Simulation summary

compound & system & functional & computed energy band gap [eV] \\
\hline
X2-scandium monosilicate & +0.75% biaxial strain in the (001) plane & DD-r2SCANH & 7.49 \\